Computed values

BaPdSbO6 in P312, (11-20) surface, 7.9 Å film / DFT (PBEsol) / calculated band gap E_g 0.00 eV
tetragonal LaPd4In2 in I4/mmm, tetragonal, (101) slab, 4.4 Å thick / r2SCAN meta-GGA / density of states within about 0.2 eV of the Fermi energy 0.592 states/eV per atom
orthorhombic Hf2Ga2Al in Fdd2, orthorhombic, (100) slab, 7.0 Å thick / r2SCAN meta-GGA / density of states within about 0.2 eV of the Fermi energy 0.605 states/eV per atom
orthorhombic WPd3 in Pmmn, orthorhombic, (100) slab, 6.8 Å thick / DFT (PBEsol) / surface energy per unit area 2.19 J m⁻²
rhombohedral SmOF, (0001) slab, 6.4 Å thick / HLE17 / work function 6.77 eV
monoclinic Ta2Te2Se in C2/m, monoclinic, isolated sheet, thickness 1 layer / r2SCAN+D3(BJ) / heat of formation -0.45 eV atom⁻¹
orthorhombic ordered Mg0.5Zn0.5O in Pmma, orthorhombic, (100) slab, 10.6 Å thick / HSE06 hybrid DFT / IP 6.05 eV
tetragonal MgAl2Se4 in P-42m, tetragonal, P at the Se position (PSe), substitution level 1/16 / HSE06 hybrid DFT / substitution energy 2.07 eV
orthorhombic YTa2N4 in Cmcm, orthorhombic, neutral interstitial C atom (C_i), supercell size: 42 atoms, reference: pure elements / r2SCAN-L (remark: doubtful: it includes the strain energy of another functional's geometry) / energy of formation 2.72 eV
tetragonal Ru2RhPt in P4mm, tetragonal / BEEF-vdW / calculated band gap E_g 0.00 eV
Ag6AsPS6 in R3 / DFT (PBEsol) / volume per atom 20.3 Å³ per atom
VSnO4 in I41md, (110) surface, 6.9 Å film / HSE06 hybrid DFT / IP 6.68 eV